- ordered BaTe0.5Se0.5 (#160): r²SCAN+rVV10 electron density-of-states effective mass 1.2 m0, NC (300 K) 3.3e+19 cm^-3, energy separation to the next conduction band 1.59 eV, mh* 0.66 m0, hole density-of-states effective mass 0.93 m0, effective density of states at the valence band edge at 300 K 2.2e+19 cm^-3
- SnCuLaSe3 (#63): r²SCAN+rVV10 electron density-of-states effective mass 1.7 m0, NC (300 K) 5.5e+19 cm^-3, energy separation to the next conduction band 0.00 eV, mh* 1.2 m0, hole density-of-states effective mass 2.1 m0, effective density of states at the valence band edge at 300 K 7.6e+19 cm^-3
- RbDy(SO4)2 (Pnna): r2SCAN electron density-of-states effective mass 4.2 m0, NC (300 K) 2.2e+20 cm^-3, energy separation to the next conduction band 0.00 eV, mh* 3.5 m0, hole density-of-states effective mass 5.6 m0, effective density of states at the valence band edge at 300 K 3.3e+20 cm^-3
- MgNa6S4 (#186): r2SCAN electron density-of-states effective mass 0.31 m0, NC (300 K) 4.4e+18 cm^-3, energy separation to the next conduction band 1.27 eV, mh* 1.7 m0, hole density-of-states effective mass 2.3 m0, effective density of states at the valence band edge at 300 K 8.7e+19 cm^-3
- CsIF4 (#140): r2SCAN electron density-of-states effective mass 1.1 m0, NC (300 K) 2.8e+19 cm^-3, energy separation to the next conduction band 0.46 eV, mh* 47 m0, hole density-of-states effective mass 26 m0, effective density of states at the valence band edge at 300 K 3.3e+21 cm^-3
- UKCs2Se4 (#10): r²SCAN+rVV10 electron density-of-states effective mass 11 m0, NC (300 K) 9.8e+20 cm^-3, separation between the lowest conduction band and the next one of the same spin 0.00 eV, mh* 1.3 m0, hole density-of-states effective mass 1.2 m0, effective density of states at the valence band edge at 300 K 3.4e+19 cm^-3
- arsenopyrite-type FeAsSe: r2SCAN electron density-of-states effective mass 2.8 m0, NC (300 K) 1.2e+20 cm^-3, energy separation to the next conduction band 0.49 eV, mh* 2.7 m0, hole density-of-states effective mass 4.2 m0, effective density of states at the valence band edge at 300 K 2.1e+20 cm^-3
- ordered InBr0.6Cl0.4 (#12): r²SCAN+rVV10 electron density-of-states effective mass 0.37 m0, NC (300 K) 5.6e+18 cm^-3, energy separation to the next conduction band 0.70 eV, mh* 0.29 m0, hole density-of-states effective mass 0.61 m0, effective density of states at the valence band edge at 300 K 1.2e+19 cm^-3